Simulation summary

When cubic LiMgPtSb (space group F4̄3m) is calculated with PBEsol, the lowest zone-center optical phonon frequency (negative if imaginary) is 88.69 1/cm.
When trigonal ordered HgS₀.₂₅Se₀.₂₅Te₀.₅ (space group P3m1) is calculated with Stillinger-Weber (force field), the lowest zone-center optical phonon frequency (negative if imaginary) is 28.39 1/cm.
We ran PBEsol on hexagonal YScCS (space group P6₃mc) and found that its lowest zone-center optical phonon frequency (negative if imaginary) is 83.11 1/cm.
We ran r2SCAN on trigonal Al₂BPAs₂ (space group P3m1) (at 9 GPa) and found that its lowest zone-center optical phonon frequency (negative if imaginary) is 58.72 1/cm, its mean phonon thermal conductivity κph at a temperature of 300 K is 25.78 W/(m·K), its κL (⊥ c, 300 K) is 27.74 W/(m·K), its lattice contribution to the c-axis thermal conductivity at 300 K is 21.87 W/(m·K) and its mean κ_lat of the monoisotopic crystal at T = 300 K is 25.85 W/(m·K).
When monoclinic Ge₂TeSe₆ (space group C2/m) (on the lattice of Sn2TeSe6) is calculated with r²SCAN+rVV10, the lowest zone-center optical phonon frequency (negative if imaginary) is 46.07 1/cm.
When triclinic RbVOBr₃Cl (space group P1) is calculated with rVV10, the lowest zone-center optical phonon frequency (negative if imaginary) is 54.54 1/cm.
We ran PBEsol on monoclinic ordered AgBTe₀.₅SSe₀.₅ (space group C2) and found that its lowest zone-center optical phonon frequency (negative if imaginary) is 48.90 1/cm, its one-third of the trace of the high-frequency dielectric tensor is 10.21 and its directionally averaged long-wavelength refractive index is 3.195.
We ran LDA on BaAu2Ga2 (space group I4/mmm) and found that its lowest zone-center optical phonon frequency (negative if imaginary) is 60.31 1/cm.
We ran PBEsol on tetragonal Cs₂MoOF₅ (space group I4mm) and found that its lowest zone-center optical phonon frequency (negative if imaginary) is 40.32 1/cm.
We ran PBEsol on monoclinic KTiO₃ (space group C2/m) (on the lattice of KHfO3) and found that its lowest zone-center optical phonon frequency (negative if imaginary) is -133.1 1/cm.
When VPd2Pt (space group P4/mmm) (-2.4% biaxial strain in the (100) plane, other dimensions held) is calculated with PBEsol, the lowest zone-center optical phonon frequency (negative if imaginary) is 133.2 1/cm.
We ran HSE06 on Zr2TaNbGe2 (space group Immm) (+1.5% biaxial strain in the (001) plane) and found that its lowest zone-center optical phonon frequency (negative if imaginary) is 116.7 1/cm.
We ran PET-OMat-S+D3(BJ) (machine-learned potential) on orthorhombic Cu₂ZnSiSe₂Te₂ (space group Fmm2) and found that its lowest zone-center optical phonon frequency (negative if imaginary) is 44.48 1/cm.
When unstrained BaZrO3 (Pm-3m) is measured, the electronic permittivity is 4. When cubic barium zirconate (-2% uniaxial strain along [001]) is calculated with PBEsol, the lowest zone-center optical phonon frequency (negative if imaginary) is 70.97 1/cm, the one-third of the trace of the high-frequency dielectric tensor is 4.935, the directionally averaged long-wavelength refractive index is 2.221 and the birefringence (ne − no) is 0.009.
We ran MACE-MPA-0 (machine-learned potential) on monoclinic Na₂TlInBr₄ (space group P2/m) (+3% uniaxial strain along [100], other dimensions held) and found that its lowest zone-center optical phonon frequency (negative if imaginary) is 25.95 1/cm.
When rhombohedral ordered Cd₀.₄Hg₀.₆Te (space group R3m) (-3% biaxial strain in the (0001) plane, other dimensions held) is calculated with PBEsol, the lowest zone-center optical phonon frequency (negative if imaginary) is 14.63 1/cm.